Nb₃Cl₈ (triniobium octachloride) (P-3m1), two-dimensional (2D) nanosheet, 3 layers; LDA; mean density of states in a window of roughly ±0.2 eV centred on E_F 0.464 states/eV per atom
Co₂Pd, (110) slab, about 7 Å thick ({100} on the underlying cubic axes), with Ir for the outermost Pd; GGA-PBE; mean density of states in a window of roughly ±0.2 eV centred on E_F 1.241 states/eV per atom; spin polarization around the Fermi energy -54.00 %; highest spin magnetic moment among all atomic sites 1.888 μB